DFT results

- gas-phase reaction Ni(Me-amd)2 → Ni(Me-amd)(CH3) + CH3NCNCH3, Me-amd: N,N'-dimethylacetamidinate: PBE0-D3(BJ) (remark: not checked against measurements; a ground state's spin is unsure) reaction enthalpy at 298 K 235.8 kJ/mol, reaction entropy at 298 K and 1 bar 235 J/(mol K)
- surface reaction CHNH₂_ads → CNH₂_ads + H_ads on Al₃Sc(111), Al/Sc termination: rev-vdW-DF2 (remark: not checked against measurements) reaction energy (each species adsorbed separately) 0.47 eV
- 4H-carborundum, Alᵢ migration, path: the lowest for long-range travel within one plane, charge +1: r²SCAN (remark: not checked against measurements) migration barrier 1.28 eV
- wurtzite gallium mononitride, substitutional Pt impurity at the Ga site, charge 0, spin 3/2, about C3v symmetry, nucleus: Ga with 4 N at 1.93 to 1.95 Å, 3.2 Å from the atom with the most spin, mean of 3 alike: PBEsol on HSE06 geometries net spin on the atom (in its Voronoi cell) 0.010 electrons
- Mo(110)/wz-AlN(0001)/Mo(110) heterostructure under short-circuit conditions, t_FE = 8 cation layers, Mo (bcc) strained to the FE, abrupt interfaces, single domain: TASK on r²SCAN+rVV10 geometries (remark: the same calculation in HSE06 missed its lab check) electron barrier (interface that the polarization points away from) 3.03 eV, electron barrier (interface that the polarization points toward) 3.70 eV, hole barrier (interface that the polarization points away from) 3.00 eV, hole barrier (interface that the polarization points toward) 2.32 eV
- gas-phase dissociation AlEt2⁻ → AlEt + C2H5⁻: ωB97M-V//ωB97X-D3(BJ) (remark: not checked against measurements) dissociation energy at 0 K 2.82 eV
- interstitial O in a stack of monoclinic HfO2(010) between W(110) electrodes, 2.5 Å inside the electrode from interface 1, 9.4×10¹³ per cm²: r²SCAN (remark: one site in one model; only its sign was checked against measurements) shift of the electron barrier (positive if the effective work function rises) 0.03 eV
- gas-phase dissociative electron attachment e⁻ + SnEtCl3 → SnCl3 + C2H5⁻: B2GP-PLYP-D3(BJ)//ωB97X-D3(BJ) (remark: not checked against measurements) thermochemical threshold energy at 0 K 3.10 eV